| Formula | Space group | Method | Atomic volume [Å³/atom] |
|---|---|---|---|
| ZrTi$_{2}$H$_{4}$ | Fd$\bar{3}$m, #227 | r²SCAN | 9.6 |
| K$_{2}$Cu$_{3}$Ge$_{5}$O$_{14}$ | P$\bar{1}$, #2 | r2SCAN+U | 13.5 |
| VCr$_{3}$ | Fm$\bar{3}$m, #225 | OFR2 | 11.6 |
| V2Si4O11 | P-1 | HSE | 11.7 |